| Formula | Symmetry | Case | Functional | Result |
|---|---|---|---|---|
| AgF6FeMn | P321 | - | DFT (r2SCAN) | magnetic moment 0.0 μB per atom |
| ordered Sn0.5Ge0.5 | P-6m2 | +2% equibiaxial strain in (11-20) | GFN1-xTB (tight binding) | volume 29 Å³ per atom |